Calculated properties

Q: What does hybrid DFT (HSE06) give for the point defect Zr_Sc in rhombohedral Ba3Sc4O9 [R-3m, #166] (direct coordinates 0 0 0.16, Wyckoff symbol 6c)?
A: The donor level (0/+) above E_v is 4.41 eV, the donor level (0/+) below E_c is 0.55 eV, the acceptor level (-/0) above E_v is 4.69 eV and the acceptor level (-/0) below E_c is 0.26 eV.

Q: What does hybrid DFT (HSE06) give for the point defect V_K in orthorhombic KNa2YSi6O15 [Imma, #74] (remark: further charges may be stable)?
A: The acceptor level (-/0) above E_v is 0.70 eV and the acceptor level (-/0) below E_c is 6.01 eV.

Task: estimate the PBE0 result for O on N's site next to a vacancy of N in BN [F-43m] (remark: O_N–v_N can rearrange into a lower defect; at or just beyond a band edge in HSE06).
Answer: triple donor level (2+/3+) above E_v 0.34 eV and triple donor level (2+/3+) below E_c 6.21 eV

Task: estimate the DD-RSH-CAM result for the point defect H_i in cubic Mg3HgS4 [P-43m, #215].
Answer: transition level (-/+) above E_v 3.05 eV and transition level (-/+) below E_c 0.76 eV

Task: estimate the r2SCAN with HSE06 band edges result for the point defect V_Ag in tetragonal AgCuHgSiSe4 [I-4, #82].
Answer: acceptor level (-/0) above E_v 0.04 eV and acceptor level (-/0) below E_c 0.81 eV

Q: What does r2SCAN with HSE06 band edges give for the point defect B_C in monoclinic Y4C7 [P21/c, #14] (2a (0, 0, 0))?
A: The triple donor level (2+/3+) above E_v is 0.28 eV, the triple donor level (2+/3+) below E_c is 0.02 eV, the double donor level (+/2+) above E_v is 0.29 eV, the double donor level (+/2+) below E_c is 0.01 eV, the donor level (0/+) above E_v is 0.30 eV and the donor level (0/+) below E_c is 0.00 eV.

Q: What does r2SCAN+rVV10 with HSE06 band edges give for tin-site vanadium in orthorhombic Ag2SnTe2Se [Cmc21, #36]?
A: The acceptor level (-/0) above E_v is 0.49 eV and the acceptor level (-/0) below E_c is 0.04 eV.

Task: estimate the DFT (r2SCAN) result for Si on Ga's site next to Te on As's site in zinc-blende GaAs [F-43m].
Answer: transition level (0/2+) above E_v 0.91 eV